{"formula": "Hf3NbAl2C2", "sg": "P3m1", "case": "neutral C interstitial, 32-atom cell, from the pure elements", "xc": "PET-OMAD-S (machine-learned potential)", "formation energy E_f [eV]": 0.7}
{"formula": "MoCu5", "sg": "R-3c", "case": "neutral Cu vacancy (next to 10 Cu and 2 Mo), 36-atom cell, Cu-rich", "xc": "PBEsol", "formation energy E_f [eV]": 1.1}
{"formula": "SnGe2Si3N8", "sg": "R-3m", "case": "neutral Sn-on-Si antisite, 28-atom cell, from the pure elements", "xc": "PET-OMAD-S+D3(BJ) (machine-learned potential)", "formation energy E_f [eV]": 4.3}
{"formula": "RbMnVBr6", "sg": "P312, #149", "case": "neutral vacant bromine site (Va_Br), 27-atom cell, from the pure elements", "xc": "r2SCAN", "remark": "doubtful: the reference from which the result counts may be unsound", "formation energy E_f [eV]": 1.2}
{"formula": "ZrTaSe2Te2", "sg": "P-3m1, #164", "case": "neutral native tellurium interstitial (Te_i), 24-atom cell, from the pure elements", "xc": "MS2", "remark": "doubtful: it includes the strain energy of another functional's geometry", "formation energy E_f [eV]": 1.7}
{"formula": "SnSb3", "sg": "Pmm2, #25", "case": "neutral vacant antimony site (Va_Sb) (next to 6 Sb), 32-atom cell, Sn-rich", "xc": "PET-OMAD-S (machine-learned potential)", "formation energy E_f [eV]": 1.3}
{"formula": "SrInSn4", "sg": "Immm, #71", "case": "neutral vacant indium site (Va_In), 24-atom cell, from the pure elements", "xc": "r2SCAN", "formation energy E_f [eV]": 0.1}
{"formula": "double perovskite La2CoPtO6", "case": "neutral hydrogen in an interstitial position (H_i), 40-atom cell, from the pure elements", "xc": "r2SCAN", "formation energy E_f [eV]": 1.2}
{"formula": "Al2PAs", "sg": "R3m, #160", "case": "neutral arsenic-on-phosphorus antisite (As_P) (site 4 of 4), 48-atom cell, from the pure elements", "xc": "r2SCAN", "formation energy E_f [eV]": 0.2}
{"formula": "Y2PbTe4", "sg": "P-1, #2", "case": "neutral hydrogen in an interstitial position (H_i), 35-atom cell, from the pure elements", "xc": "SCAN+rVV10", "remark": "doubtful: it includes the strain energy of another functional's geometry", "formation energy E_f [eV]": 1.3}
{"formula": "ScAlN2", "sg": "P2/m", "case": "neutral N vacancy (site 3 of 4), 24-atom cell, from the pure elements", "xc": "r2SCAN+D3(BJ)-ATM", "remark": "doubtful: it includes the strain energy of another functional's geometry", "formation energy E_f [eV]": 4.2}
{"formula": "HfIrIn", "sg": "P-62m, #189", "case": "neutral iridium-on-indium antisite (Ir_In), 27-atom cell, from the pure elements", "xc": "r2SCAN", "formation energy E_f [eV]": 0.8}